Relaxed structures from a DFT study of these cases:
- an N vacancy with added H near the interface of SiO2 on GaN(1-100)
- an N vacancy near the interface of SiO2 on GaN(1-100)

They can include metastable forms and reference structures, such as a clean host or a free molecule. Learned potentials proposed many of the starting structures, and made any amorphous part.

A periodic cell (Ga80H5N79O70Si35, charge +4), relaxed in r2SCAN:
269
Lattice="12.7344 0 0 0 10.3688 0 -0.7418 0.9081 25.2844" pbc="T T T"
N 10.879 4.704 0.469
Ga 10.894 2.728 0.596
Ga 1.396 2.788 0.634
N 1.384 4.743 0.644
N 4.571 4.83 0.598
Ga 10.929 7.935 0.624
Ga 1.391 8.035 0.6
N 10.845 9.89 0.621
N 1.456 10.019 0.574
N 7.711 4.62 0.703
Ga 7.737 8.01 0.67
Ga 4.588 2.874 0.76
Ga 4.543 8.051 0.755
N 4.614 10.006 0.797
Ga 7.726 2.698 0.917
N 7.693 9.971 0.884
Ga 12.517 0.239 1.458
Ga 12.484 5.428 1.462
N 2.972 2.231 1.648
N 12.51 2.187 1.553
Ga 6.156 5.428 1.626
Ga 9.325 5.372 1.557
Ga 2.964 5.476 1.551
N 9.342 7.316 1.617
N 12.541 7.379 1.576
Ga 9.337 0.211 1.695
Ga 2.981 0.281 1.652
N 9.393 2.155 1.719
N 2.923 7.416 1.653
N 6.151 7.369 1.656
Ga 6.14 0.265 1.799
N 6.104 2.204 1.806
N 12.502 4.796 3.345
Ga 12.508 2.834 3.38
N 2.965 4.819 3.409
N 9.339 4.784 3.428
Ga 9.345 7.987 3.437
Ga 12.524 8.023 3.394
N 12.52 9.984 3.357
Ga 9.362 2.832 3.498
Ga 2.961 2.864 3.455
N 6.145 4.811 3.478
Ga 2.94 8.036 3.465
Ga 6.152 8.012 3.479
N 9.345 9.941 3.513
N 2.96 9.992 3.477
Ga 6.141 2.862 3.567
N 6.143 9.959 3.589
Ga 10.956 0.245 4.339
Ga 1.347 0.269 4.324
Ga 1.352 5.448 4.296
Ga 10.942 5.44 4.313
Ga 7.76 0.247 4.413
Ga 4.535 0.266 4.412
N 1.353 2.221 4.359
N 4.528 2.217 4.434
N 7.764 2.203 4.434
N 10.958 2.199 4.397
Ga 7.756 5.441 4.358
Ga 4.539 5.459 4.356
N 1.35 7.398 4.394
N 4.538 7.403 4.404
N 7.755 7.384 4.404
N 10.952 7.387 4.38
Ga 1.36 2.869 6.171
Ga 4.548 2.873 6.225
Ga 7.754 2.863 6.231
Ga 10.935 2.864 6.196
N 1.361 4.823 6.176
N 4.553 4.824 6.219
N 7.752 4.816 6.224
N 10.932 4.819 6.192
Ga 4.548 8.05 6.216
Ga 7.748 8.044 6.213
Ga 10.945 8.046 6.193
Ga 1.364 8.052 6.202
N 1.359 10.005 6.198
N 10.939 9.997 6.215
N 4.543 9.997 6.255
N 7.75 9.992 6.265
Ga 2.947 0.284 7.1
Ga 6.142 0.279 7.121
Ga 9.348 0.282 7.106
Ga 12.52 0.283 7.099
N 2.945 2.233 7.127
N 12.514 2.233 7.142
Ga 2.95 5.469 7.084
Ga 6.152 5.467 7.101
Ga 9.347 5.463 7.097
Ga 12.518 5.471 7.087
N 9.358 7.413 7.149
N 6.154 2.233 7.153
N 9.349 2.233 7.171
N -0.208 7.421 7.196
N 2.948 7.419 7.168
N 6.146 7.416 7.161
Ga -0.224 2.896 8.931
Ga 2.97 2.893 8.916
Ga 9.343 8.079 8.938
Ga 6.154 2.891 8.951
Ga 9.32 2.894 8.972
N 2.955 4.847 8.953
N 6.157 4.844 8.976
N 9.346 4.846 8.986
N -0.219 4.852 8.974
Ga -0.19 8.085 9.004
Ga 2.973 8.077 8.973
Ga 6.137 8.075 8.965
N -0.22 10.029 8.989
N 2.958 10.019 8.966
N 6.138 10.019 8.979
N 9.332 10.027 8.988
N 1.367 2.24 9.844
Ga 1.38 5.516 9.836
Ga 4.553 5.496 9.84
Ga 10.935 5.493 9.849
Ga 1.395 10.661 9.834
Ga 7.716 10.694 9.847
Ga 10.914 10.693 9.819
N 4.559 2.248 9.861
N 7.733 2.278 9.949
N 10.923 2.269 9.928
Ga 7.741 5.478 9.853
N 7.769 7.427 9.886
Ga 4.545 10.663 9.869
N 4.538 7.447 9.955
N 10.942 7.444 9.969
N 1.399 7.463 10.036
Ga 4.56 2.909 11.644
Ga 1.431 2.955 11.586
Ga 7.717 8.135 11.642
Ga 10.89 2.935 11.72
N 1.379 4.911 11.677
N 4.562 4.867 11.669
Ga 10.848 8.145 11.716
N 4.504 10.036 11.712
N 7.707 10.061 11.684
Ga 7.684 2.899 11.784
N 7.764 4.858 11.777
N 10.905 4.897 11.779
Ga 4.567 8.104 11.78
N 1.381 10.004 11.76
N 10.927 10.048 11.761
Ga 1.571 8.098 11.853
Ga -0.196 10.794 12.33
N 2.956 2.305 12.527
Ga 9.315 5.615 12.512
N -0.176 2.294 12.576
N 9.325 2.256 12.643
Ga 2.999 5.481 12.624
Ga 6.116 5.457 12.647
N 6.211 7.41 12.59
Ga 9.271 10.702 12.599
N 6.091 2.222 12.738
Ga -0.179 5.282 12.67
Ga 6.096 10.631 12.662
Ga 2.986 10.709 12.738
O -0.205 7.35 12.762
N 9.352 7.522 12.784
N 3.028 7.441 13.058
H 9.351 2.507 13.633
H -0.203 7.616 13.7
O 2.852 4.546 14.141
Si 2.901 2.959 14.165
O 6.083 4.499 14.193
Si 6.217 8.033 14.235
O 5.99 9.611 14.179
O 9.153 9.905 14.208
H 2.819 10.344 14.202
Si 0.028 2.809 14.255
Si 5.782 2.935 14.348
O -0.236 4.398 14.253
Si 9.048 8.335 14.369
O 1.504 2.377 14.764
O 4.287 2.475 14.826
O 5.071 7.081 14.871
Si 3.506 7.533 14.879
O 7.663 7.681 14.889
O 11.657 1.911 15.046
O 10.06 5.347 15.208
O 6.7 2.26 15.462
O 10.169 7.963 15.473
O 3.634 8.957 15.666
O 2.636 6.541 15.817
Si 10.71 6.605 16.057
O -0.479 6.813 16.308
O 8.107 4.069 16.599
Si 9.605 4.491 16.565
Si 11.5 2.015 16.667
Si 7.326 2.639 16.889
O 10.632 3.37 16.925
O 8.291 1.389 17.103
O 0.213 2.3 17.261
Si 3.909 9.128 17.287
O 10.765 0.769 17.35
O 10.003 5.9 17.485
Si 2.792 6.354 17.462
O 0.485 9.007 17.504
Si 0.099 7.46 17.734
O 2.802 10.237 17.702
O 3.683 7.63 17.891
O 3.428 4.982 18.011
O 5.312 9.575 17.966
O 1.3 6.47 18.096
Si 9.362 0.9 18.19
O 6.448 2.99 18.158
Si 1.469 9.848 18.525
O 11.579 7.403 18.761
O 8.965 9.85 18.773
Si 0.53 2.307 18.864
O 1.719 3.313 19.08
Si 10.262 6.566 19.122
O 0.836 0.768 19.223
O 9.466 2.085 19.287
O 4.236 2.78 19.345
Si 3.156 3.966 19.278
O 8.921 7.374 19.349
Si 5.803 2.507 19.573
O 1.841 8.771 19.637
Si 5.609 9.805 19.583
O 11.973 2.822 19.665
O 6.117 0.951 19.769
Si 8.487 8.839 19.941
O 6.876 8.89 20.076
O 10.542 5.436 20.186
Si 10.66 2.227 20.397
O 4.243 9.614 20.442
O 3.146 4.703 20.697
Si 2.933 8.711 20.834
O 10.984 11.097 20.836
O 6.423 3.27 20.851
O 3.498 7.232 20.909
O 5.55 5.698 21.174
O 8.238 5.109 21.25
O 9.381 9.073 21.269
O 10.166 3.259 21.527
Si 9.807 4.834 21.539
Si 3.957 5.833 21.497
Si 6.718 4.664 21.616
O 12.034 8.864 21.82
Si 10.728 9.835 21.819
O 2.043 9.08 22.106
Si 0.582 9.217 22.8
O 10.389 5.55 22.874
O 3.533 5.74 23.063
O 0.32 10.81 23.085
O 6.665 4.652 23.228
O 10.541 10.471 23.274
O 2.626 0.87 23.808
O 8.21 11.027 23.796
O 8.285 6.57 23.914
O 5.426 11.058 23.859
O 5.635 6.836 24.111
Si 1.088 1.26 24.223
Si 9.879 6.421 24.165
O 0.567 8.37 24.166
Si 9.732 1.05 24.267
O 0.761 2.821 24.325
Si 6.897 5.865 24.263
Si 4.042 6.607 24.328
O 10.443 7.897 24.348
O 10.06 2.619 24.357
H 7.081 8.709 24.45
Si 6.858 1.152 24.521
Si 4.026 1.292 24.465
O 4.072 2.888 24.506
O 3.457 8.08 24.477
O 6.966 2.722 24.653
H 0.664 6.009 24.967

A periodic cell (Ga80H5N79O70Si35, charge +4), relaxed in r2SCAN:
269
Lattice="12.7344 0 0 0 10.3688 0 -0.7418 0.9081 25.2844" pbc="T T T"
N 10.875 4.705 0.48
Ga 10.888 2.728 0.603
Ga 1.389 2.788 0.633
N 1.377 4.742 0.64
N 4.569 4.822 0.589
Ga 10.924 7.936 0.628
Ga 1.386 8.035 0.599
N 10.838 9.891 0.624
N 1.449 10.02 0.569
N 7.71 4.617 0.703
Ga 4.538 8.043 0.742
Ga 7.732 8.003 0.666
Ga 4.583 2.868 0.756
N 4.609 9.999 0.789
Ga 7.72 2.693 0.914
N 7.688 9.963 0.881
Ga 12.511 0.237 1.46
Ga 12.482 5.427 1.467
Ga 2.96 5.472 1.542
Ga 2.976 0.277 1.647
N 2.967 2.227 1.641
N 12.505 2.185 1.552
Ga 6.15 5.423 1.622
Ga 9.32 5.37 1.564
N 9.337 7.313 1.614
N 2.92 7.412 1.643
N 6.145 7.362 1.647
N 12.537 7.378 1.573
Ga 9.328 0.208 1.696
N 9.385 2.151 1.719
Ga 6.134 0.259 1.794
N 6.098 2.198 1.801
N 12.494 4.791 3.344
Ga 12.5 2.83 3.38
Ga 2.952 2.859 3.45
N 2.957 4.814 3.399
N 9.33 4.779 3.428
Ga 9.335 7.983 3.435
Ga 12.516 8.02 3.393
N 12.511 9.98 3.353
Ga 9.352 2.828 3.498
N 6.136 4.804 3.471
Ga 2.933 8.031 3.457
Ga 6.143 8.006 3.471
N 9.335 9.937 3.511
N 2.95 9.986 3.469
Ga 6.131 2.856 3.563
N 6.133 9.953 3.582
Ga 10.947 0.24 4.337
Ga 1.339 0.263 4.32
Ga 1.345 5.443 4.291
Ga 10.933 5.435 4.311
Ga 4.529 5.454 4.347
Ga 7.749 0.241 4.41
Ga 4.525 0.26 4.405
N 1.345 2.216 4.354
N 4.519 2.211 4.427
N 7.754 2.197 4.43
N 10.949 2.193 4.393
Ga 7.744 5.436 4.353
N 1.343 7.392 4.385
N 4.529 7.396 4.394
N 7.744 7.378 4.396
N 10.942 7.382 4.372
Ga 1.349 2.861 6.166
Ga 4.535 2.865 6.219
Ga 7.741 2.856 6.227
Ga 10.924 2.856 6.192
N 1.35 4.815 6.168
N 4.539 4.816 6.207
N 7.736 4.808 6.216
N 10.92 4.81 6.186
Ga 1.353 8.045 6.195
Ga 4.535 8.043 6.207
Ga 7.734 8.037 6.207
Ga 10.932 8.038 6.187
N 1.347 9.998 6.19
N 4.53 9.99 6.245
N 10.927 9.989 6.208
N 7.736 9.985 6.257
Ga 2.934 0.276 7.093
Ga 6.128 0.27 7.114
Ga 9.335 0.272 7.099
Ga 12.508 0.273 7.095
N 2.932 2.225 7.122
N 6.14 2.224 7.145
N 12.503 2.224 7.137
Ga 2.939 5.464 7.075
Ga 6.135 5.461 7.089
Ga 9.333 5.457 7.083
Ga 12.507 5.464 7.076
N 9.342 7.406 7.137
N 9.337 2.225 7.163
N 2.938 7.412 7.156
N 6.132 7.409 7.151
N 12.513 7.412 7.181
Ga -0.238 2.885 8.926
Ga 2.954 2.882 8.911
Ga 6.136 2.882 8.942
N 2.942 4.834 8.941
Ga 9.332 8.07 8.933
Ga 9.308 2.881 8.964
N -0.232 4.84 8.965
N 6.133 4.834 8.959
N 9.326 4.832 8.971
Ga -0.207 8.067 8.995
Ga 2.951 8.068 8.966
Ga 6.117 8.067 8.957
N -0.234 10.017 8.979
N 2.945 10.013 8.955
N 6.12 10.012 8.97
N 9.314 10.02 8.976
N 1.35 2.228 9.844
Ga 1.372 5.517 9.816
Ga 4.534 5.491 9.831
Ga 7.716 5.472 9.822
Ga 10.914 5.496 9.812
Ga 1.381 10.642 9.828
Ga 7.7 10.682 9.835
Ga 10.898 10.671 9.813
N 4.544 2.24 9.858
N 7.717 2.267 9.937
N 10.912 2.255 9.925
N 4.52 7.439 9.943
N 7.751 7.418 9.872
N 10.91 7.437 9.944
Ga 4.527 10.654 9.861
N 1.392 7.456 10.008
Ga 4.546 2.903 11.639
Ga 1.42 2.951 11.579
Ga 7.706 8.131 11.628
Ga 10.871 2.925 11.71
N 7.734 4.844 11.741
N 1.366 4.892 11.669
N 4.538 4.86 11.663
Ga 10.933 8.098 11.743
N 1.368 9.994 11.742
N 4.486 10.034 11.705
N 10.911 10.028 11.741
N 7.688 10.055 11.672
Ga 7.67 2.885 11.768
N 10.885 4.877 11.771
Ga 4.522 8.098 11.766
Ga 1.44 8.063 11.878
Ga -0.214 10.756 12.31
Ga 9.28 5.633 12.42
N 2.94 2.299 12.53
Ga -0.198 5.478 12.519
N 9.311 2.237 12.634
N -0.194 2.272 12.595
Ga 2.982 5.495 12.616
Ga 6.097 5.462 12.623
O -0.229 7.355 12.583
N 6.184 7.41 12.566
Ga 9.263 10.673 12.577
N 6.082 2.219 12.739
Ga 6.079 10.623 12.652
Ga 2.959 10.688 12.721
N 9.347 7.511 12.769
N 2.997 7.448 13.04
H 9.314 2.485 13.624
O 2.811 4.55 14.131
Si 0.035 2.731 14.243
Si 2.91 2.967 14.153
O -0.251 4.404 14.215
O 6.085 4.512 14.177
Si 6.186 8.023 14.211
O 5.974 9.605 14.17
O 9.146 9.88 14.192
H 2.787 10.36 14.195
Si 5.789 2.949 14.342
Si 9.022 8.309 14.351
H 11.697 4.69 14.748
O 1.503 2.406 14.784
O 4.291 2.498 14.828
O 5.032 7.083 14.85
Si 3.467 7.549 14.849
O 7.63 7.658 14.858
O 11.637 2 15.124
O 10.313 5.301 15.326
O 6.716 2.307 15.473
O 10.072 7.947 15.529
O 3.618 8.967 15.654
O 2.588 6.568 15.796
Si 10.732 6.682 16.154
O -0.472 6.912 16.407
O 8.258 4.039 16.567
Si 9.741 4.487 16.689
Si 11.56 2.003 16.764
Si 7.367 2.676 16.888
O 8.279 1.392 17.14
O 10.799 3.412 17.105
O 0.3 2.151 17.328
Si 3.923 9.122 17.27
O 10.754 0.769 17.369
Si 2.783 6.37 17.429
O 10.012 5.94 17.559
O 0.483 9.068 17.631
O 2.831 10.237 17.717
Si 0.119 7.517 17.836
O 3.415 4.976 17.925
O 3.707 7.618 17.863
O 5.328 9.559 17.955
O 1.319 6.502 18.131
Si 9.357 0.904 18.22
O 6.506 3.105 18.15
Si 1.543 9.855 18.608
O 8.975 9.853 18.807
Si 0.61 2.27 18.938
O 11.595 7.437 18.86
O 1.759 3.329 19.097
Si 10.277 6.597 19.207
O 9.493 2.098 19.305
Si 3.179 4.035 19.252
O 0.977 0.769 19.381
O 4.297 2.89 19.382
O 8.921 7.382 19.421
Si 5.86 2.565 19.552
Si 5.624 9.854 19.56
O 6.16 0.998 19.654
O 12.023 2.789 19.686
O 1.945 8.731 19.666
Si 8.481 8.858 19.985
O 6.871 8.935 20.1
O 10.574 5.433 20.226
Si 10.696 2.215 20.414
O 4.262 9.746 20.444
O 3.119 4.885 20.605
O 10.998 11.077 20.834
O 6.51 3.231 20.867
Si 3.016 8.773 20.885
O 3.721 7.365 21.037
O 5.588 5.635 21.153
O 8.28 5.09 21.282
O 9.376 9.087 21.311
Si 4.015 5.876 21.496
O 10.219 3.245 21.55
Si 6.762 4.633 21.635
Si 9.845 4.816 21.577
O 12.044 8.861 21.827
Si 10.739 9.833 21.84
O 2.063 9.115 22.117
Si 0.595 9.227 22.802
O 10.42 5.538 22.908
O 3.558 5.713 23.049
O 0.319 10.818 23.078
O 6.68 4.641 23.241
O 10.555 10.485 23.286
O 2.621 0.878 23.805
O 8.21 11.02 23.793
O 8.294 6.564 23.912
O 5.423 11.052 23.853
O 5.641 6.828 24.1
Si 1.083 1.265 24.222
Si 9.886 6.421 24.181
O 0.578 8.375 24.162
Si 9.726 1.053 24.274
O 0.753 2.826 24.321
Si 6.905 5.864 24.268
Si 4.047 6.593 24.319
O 10.046 2.623 24.36
O 10.445 7.9 24.351
H 7.079 8.704 24.446
Si 6.855 1.142 24.518
Si 4.024 1.29 24.462
O 4.077 2.885 24.501
O 3.458 8.065 24.465
O 6.964 2.711 24.652
H 0.654 6.006 24.963

A periodic cell (Ga80H5N79O70Si35, charge +4), relaxed in r2SCAN:
269
Lattice="12.7344 0 0 0 10.3688 0 -0.7418 0.9081 25.2844" pbc="T T T"
N 10.878 4.71 0.465
Ga 10.894 2.733 0.601
Ga 1.396 2.79 0.633
N 1.384 4.746 0.642
N 4.572 4.837 0.595
Ga 10.928 7.939 0.628
Ga 1.391 8.037 0.605
N 10.844 9.896 0.621
N 1.456 10.021 0.569
N 7.711 4.626 0.698
Ga 7.737 8.015 0.672
Ga 4.587 2.878 0.761
Ga 4.543 8.057 0.758
N 4.614 10.012 0.794
Ga 7.726 2.703 0.921
N 7.692 9.978 0.882
Ga 12.517 0.243 1.464
Ga 12.486 5.431 1.467
N 2.972 2.236 1.646
N 12.511 2.191 1.551
Ga 6.156 5.434 1.631
Ga 9.324 5.377 1.562
Ga 2.963 5.479 1.555
N 9.341 7.322 1.615
N 12.54 7.383 1.573
Ga 9.335 0.216 1.701
Ga 2.98 0.286 1.655
N 9.392 2.16 1.719
N 2.924 7.42 1.651
N 6.151 7.374 1.655
Ga 6.139 0.27 1.803
N 6.103 2.21 1.804
N 12.503 4.8 3.343
Ga 12.51 2.837 3.383
N 2.967 4.823 3.407
N 9.34 4.788 3.426
Ga 9.346 7.992 3.441
Ga 12.525 8.027 3.398
N 12.521 9.988 3.356
Ga 9.363 2.837 3.502
Ga 2.961 2.868 3.458
N 6.146 4.815 3.476
Ga 2.942 8.04 3.468
Ga 6.153 8.017 3.483
N 9.345 9.946 3.514
N 2.961 9.996 3.475
Ga 6.141 2.866 3.57
N 6.144 9.964 3.588
Ga 10.958 0.248 4.345
Ga 1.349 0.272 4.33
Ga 10.943 5.444 4.317
Ga 1.354 5.452 4.3
Ga 4.536 0.27 4.417
Ga 7.76 0.251 4.42
N 1.354 2.225 4.358
N 4.529 2.221 4.433
N 7.764 2.207 4.433
N 10.959 2.203 4.396
Ga 7.757 5.446 4.361
Ga 4.54 5.464 4.359
N 1.352 7.402 4.391
N 4.54 7.407 4.403
N 7.755 7.389 4.404
N 10.952 7.392 4.377
Ga 1.362 2.872 6.174
Ga 4.549 2.876 6.229
Ga 7.756 2.867 6.234
Ga 10.938 2.867 6.199
N 1.365 4.826 6.173
N 4.555 4.828 6.216
N 7.754 4.82 6.221
N 10.935 4.822 6.189
Ga 7.751 8.048 6.22
Ga 10.947 8.049 6.197
Ga 1.368 8.055 6.206
Ga 4.549 8.054 6.222
N 1.363 10.009 6.197
N 10.943 10.001 6.214
N 4.546 10.002 6.257
N 7.752 9.996 6.266
Ga 2.949 0.287 7.108
Ga 6.145 0.281 7.128
Ga 9.352 0.284 7.113
Ga 12.524 0.285 7.106
N 2.946 2.237 7.128
N 12.517 2.236 7.141
Ga 2.953 5.475 7.087
Ga 6.153 5.471 7.1
Ga 9.35 5.468 7.098
Ga 12.521 5.475 7.088
N 9.358 7.418 7.149
N 6.155 2.235 7.152
N 9.352 2.236 7.169
N -0.206 7.424 7.188
N 2.953 7.425 7.169
N 6.148 7.42 7.163
Ga -0.22 2.899 8.934
Ga 2.968 2.896 8.92
Ga 9.357 8.083 8.948
Ga 6.155 2.892 8.952
Ga 9.329 2.895 8.974
N 2.96 4.85 8.95
N 6.158 4.846 8.968
N 9.35 4.847 8.981
N -0.213 4.855 8.968
Ga -0.186 8.083 9.005
Ga 2.97 8.082 8.985
Ga 6.14 8.077 8.973
N -0.213 10.032 8.986
N 2.962 10.026 8.97
N 6.142 10.023 8.985
N 9.337 10.034 8.99
Ga 1.385 5.534 9.834
Ga 4.557 5.502 9.837
Ga 7.742 5.481 9.84
Ga 10.942 5.51 9.839
Ga 1.396 10.657 9.85
Ga 10.924 10.686 9.833
N 1.367 2.243 9.851
N 4.561 2.249 9.861
N 7.736 2.278 9.947
N 10.93 2.27 9.929
N 7.773 7.43 9.887
Ga 4.547 10.663 9.876
Ga 7.724 10.693 9.852
N 1.412 7.477 10.023
N 4.544 7.451 9.961
N 10.936 7.456 9.956
Ga 4.556 2.912 11.641
Ga 1.425 2.982 11.586
Ga 7.74 8.136 11.644
Ga 10.898 2.957 11.715
N 1.383 4.921 11.673
N 4.57 4.87 11.666
N 4.508 10.039 11.723
N 7.718 10.062 11.695
Ga 7.692 2.897 11.779
N 7.763 4.857 11.761
N 10.915 4.903 11.771
Ga 4.554 8.105 11.789
Ga 10.983 8.112 11.757
N 1.377 10.015 11.768
N 10.952 10.049 11.759
Ga 1.445 8.077 11.897
Ga -0.19 0.453 12.354
N 2.949 2.317 12.531
Ga 9.32 5.632 12.451
N -0.177 2.342 12.6
N 9.333 2.253 12.635
Ga -0.176 5.451 12.632
Ga 2.998 5.494 12.601
Ga 6.124 5.46 12.639
O -0.2 7.363 12.62
N 6.223 7.413 12.6
Ga 9.302 10.692 12.587
N 6.092 2.223 12.735
Ga 6.102 10.627 12.665
Ga 2.974 10.709 12.732
N 9.384 7.526 12.778
N 3.031 7.445 13.067
H 9.357 2.505 13.624
O 2.891 4.572 14.137
Si 0.031 2.919 14.248
Si 2.907 2.983 14.156
O 6.105 4.499 14.194
Si 6.245 8.033 14.24
O 6.015 9.612 14.195
O 9.223 9.902 14.216
H 2.821 10.383 14.21
Si 5.782 2.938 14.334
O -0.18 4.533 14.269
Si 9.092 8.332 14.346
O 1.493 2.459 14.781
O 4.287 2.492 14.831
Si 3.515 7.52 14.846
O 5.092 7.095 14.9
O 7.705 7.695 14.896
O 11.631 2.058 15.055
O 10.021 5.274 15.227
O 6.694 2.248 15.454
O 10.221 7.943 15.487
O 3.614 8.938 15.662
H 0.127 5.996 15.846
O 2.644 6.529 15.83
Si 10.628 6.545 16.032
O -0.461 6.64 16.311
Si 9.557 4.449 16.605
Si 11.495 2.053 16.671
O 8.061 4.051 16.657
Si 7.289 2.601 16.892
O 10.623 3.391 17.023
O 8.288 1.377 17.101
O 10.771 0.785 17.332
O 0.21 2.325 17.268
Si 3.92 9.123 17.263
O 9.974 5.902 17.483
Si 2.856 6.333 17.461
O 0.491 8.978 17.466
O 2.808 10.228 17.695
Si 0.172 7.464 17.844
O 3.693 7.632 17.904
O 3.463 4.967 18.043
O 5.316 9.581 17.952
O 1.324 6.406 18.072
Si 9.367 0.899 18.181
O 6.403 2.924 18.16
Si 1.473 9.853 18.5
O 11.566 7.375 18.703
O 8.975 9.848 18.772
Si 0.523 2.311 18.869
O 1.707 3.325 19.082
Si 10.236 6.555 19.123
O 0.829 0.761 19.199
O 9.464 2.079 19.285
Si 3.16 3.937 19.301
O 8.917 7.384 19.343
O 4.207 2.725 19.357
Si 5.777 2.475 19.591
O 1.785 8.733 19.597
Si 5.592 9.783 19.577
O 11.973 2.814 19.682
O 6.091 0.923 19.819
Si 8.478 8.85 19.943
O 6.867 8.874 20.061
O 10.543 5.439 20.185
Si 10.651 2.22 20.403
O 4.206 9.559 20.399
O 3.159 4.651 20.728
O 6.398 3.278 20.841
Si 2.894 8.667 20.803
O 10.975 11.088 20.832
O 3.428 7.177 20.856
O 8.23 5.104 21.227
O 5.539 5.711 21.169
O 9.368 9.073 21.273
O 10.156 3.259 21.523
Si 9.795 4.833 21.546
Si 3.945 5.818 21.503
Si 6.706 4.67 21.611
O 12.019 8.861 21.818
Si 10.715 9.835 21.83
O 2.016 9.062 22.069
Si 0.571 9.216 22.801
O 10.383 5.558 22.867
O 3.521 5.759 23.064
O 0.323 10.81 23.075
O 6.664 4.656 23.218
O 10.538 10.483 23.276
O 2.626 0.867 23.8
O 8.208 11.038 23.792
O 8.283 6.567 23.899
O 5.425 11.068 23.854
O 5.634 6.836 24.096
Si 1.089 1.258 24.223
Si 9.875 6.427 24.168
O 0.569 8.372 24.163
Si 9.727 1.059 24.275
O 0.76 2.82 24.32
Si 6.895 5.868 24.263
Si 4.042 6.618 24.334
O 10.434 7.906 24.34
O 10.057 2.628 24.354
Si 6.856 1.161 24.523
Si 4.023 1.297 24.464
O 4.062 2.893 24.501
O 3.462 8.093 24.472
H 7.079 8.711 24.451
O 6.962 2.731 24.651
H 0.665 6.014 24.967
